First-principles data

[HSE] O vacancy with added NH near the a-HfO₂/a-InGa₃Zn₂O₈ interface, d_int = 0.7 Å (in a-InGa₃Zn₂O₈, from interface #1) (remark: one site in one model; the glass itself may hold the carrier; the passivant doesn't stay bonded at the defect; includes a wider rearrangement of the stack; this method missed its lab check): E(+4/0) − E_V, with E_V of amorphous InGa₃Zn₂O₈ = 2.11 eV
[TASK] oxygen vacancy near the a-Al₂O₃/a-InGa₃Zn₂O₈ interface, interface 1, depth 1.2 Å into a-Al₂O₃, CN(Al) = 2, CN(Ga) = 1 (remark: one site in one model; one charge is only metastable; a nearby site is lower; a lower state of another sort isn't counted; includes a wider rearrangement of the stack; not converged with the cell's size; a lower structure may be missing; the same calculation in HSE06 missed its lab check): E(+2/+1) − E_V, with E_V of amorphous InGa₃Zn₂O₈ = 2.73 eV